According to HSE06, the Rh_i defect in 4H-carborundum (4H polytype, charge +1, spin 1, about C3v symmetry, nucleus: Si with 4 C at 1.79 to 2.04 Å and 1 Rh at 2.17 Å, 2.17 Å from the atom with the most spin, mean of 3 alike) (remark: the ground state is unsure; the isotropic part lacks core polarization) has a ²⁹Si HFC Axx (principal value of smallest magnitude) of -0.22 MHz, an intermediate-magnitude principal value of the ²⁹Si hyperfine tensor of 0.49 MHz and a largest-magnitude principal value of the ²⁹Si hyperfine tensor of 6.78 MHz.